DFT results

PbCsI2Br [Cmc2_1]
functional: HSE06
calculated band gap: 3.15 eV

IrLaMgGe2 [I-4m2], (1 0 0) surface, 10.4 Å thick film
functional: HSE06
calculated band gap: 0.00 eV

CoLaN3 [C2/m]
functional: HISS
calculated band gap: 1.53 eV

NbTa2, slab model of the (10-10) surface, ≈12-Å-thick layer, film plane {211} in the underlying cubic frame, outermost Ta exchanged for V
functional: r2SCAN
calculated band gap: 0.00 eV